Computed values

When Pt3 Se8 in No. 148 is calculated with SevenNet-0 (machine-learned potential), the formation enthalpy is -0.3 eV per atom.
When Li4BaBi2 in R-3m is calculated with DFT (LDA) (remark: doubtful: it includes the strain energy of another functional's geometry), the formation enthalpy is -0.7 eV per atom.
When C1 Ge1 Si4 in No. 8 is calculated with PET-OMat-S (machine-learned potential), the formation enthalpy is 0.2 eV per atom.
When Co2 Ga1 Li1 Se4 in No. 121 is calculated with hybrid DFT (HSE06), the formation enthalpy is -0.9 eV per atom.
We ran LAK on CaAgLaGa in F-43m and found that its formation enthalpy is -0.4 eV per atom.
When Al1 Cl2 O2 Sc1 in No. 25 is calculated with rVV10, the formation enthalpy is -2.8 eV per atom.
When As2 Cu1 Ga3 Se2 in No. 115 is calculated with OFR2, the formation enthalpy is -0.4 eV per atom.
When Ag2 Br1 F3 Pd1 in No. 38 is calculated with OFR2, the formation enthalpy is -0.9 eV per atom.
When Be1 Cd1 Hg1 Se3 in No. 44 is calculated with DFT (r2SCAN), the formation enthalpy is -0.6 eV per atom.
When In1 La2 Rh4 Zn5 in No. 65 is calculated with PET-OMat-S (machine-learned potential), the formation enthalpy is -0.5 eV per atom.
We ran PBEsol+D3 on Ba2AuN in R-3m and found that its formation enthalpy is -0.6 eV per atom.
When Ba2 Cd1 Cu1 in No. 160 is calculated with hybrid DFT (HSE06), the formation enthalpy is -0.1 eV per atom.
We ran DFT (r2SCAN) on Pb1 Se4 Zn3 in No. 215 and found that its formation enthalpy is -0.6 eV per atom.
When Ga1 Nb5 in No. 65 is calculated with DFT (r2SCAN), the formation enthalpy is -0.2 eV per atom.
When Ge3 N8 Si3 in No. 9 is calculated with WC (remark: doubtful: it includes the strain energy of another functional's geometry), the formation enthalpy is -0.6 eV per atom.
We ran DFT (PBEsol) on Ag1 B2 K1 O4 in No. 8 and found that its formation enthalpy is -1.9 eV per atom.
When CaZn4O5 in I4/mmm is calculated with DFT (r2SCAN), the formation enthalpy is -1.8 eV per atom.
When Bi1 In1 O3 in No. 8 is calculated with MACE-MPA-0 (machine-learned potential), the formation enthalpy is -1.5 eV per atom.
We ran DFT (LDA) on Ag1 Cu5 in No. 189 and found that its formation enthalpy is 0.1 eV per atom.
When N4 Ta3 V3 in No. 99 is calculated with hybrid DFT (HSE06) (remark: doubtful: it includes the strain energy of another functional's geometry), the formation enthalpy is -1.0 eV per atom.
We ran DFT (LDA) on Na1 O4 Se1 in No. 2 and found that its formation enthalpy is -1.0 eV per atom.
When InSnSb in P63mc is calculated with DFT (LDA), the formation enthalpy is 0.0 eV per atom.
We ran DFT (r2SCAN) on Gd3 N1 Sc1 in No. 221 and found that its formation enthalpy is -0.6 eV per atom.
We ran MACE-MPA-0 (machine-learned potential) on Pt3AuAl8 in Pm-3m and found that its formation enthalpy is -0.8 eV per atom.
We ran vdW-DF-cx on Au3 Zn1 in No. 123 and found that its formation enthalpy is -0.1 eV per atom.
We ran MS0 on La3 P3 Se2 Sr3 Te1 in No. 8 and found that its formation enthalpy is -1.8 eV per atom.
We ran DFT (PBEsol) on Ag2 Ba2 S2 Se3 Te1 Y2 in No. 8 and found that its formation enthalpy is -1.6 eV per atom.
We ran MACE-MPA-0 (machine-learned potential) on Cd3 Pb1 S1 Se2 Te1 in No. 8 and found that its formation enthalpy is -0.5 eV per atom.
We ran hybrid DFT (HSE06) on As1 C2 S1 Zr4 in No. 187 (remark: doubtful: it includes the strain energy of another functional's geometry) and found that its formation enthalpy is -1.4 eV per atom.
We ran DFT (r2SCAN) on RhNi2Al3 in P-3m1 and found that its formation enthalpy is -0.8 eV per atom.
When Ga2 Ge2 In2 Se1 Te5 in No. 38 is calculated with WC (remark: doubtful: it includes the strain energy of another functional's geometry), the formation enthalpy is -0.2 eV per atom.
We ran PET-MAD-S 1.6 (machine-learned potential) on Ge1 Os2 Ti1 in No. 225 and found that its formation enthalpy is -0.5 eV per atom.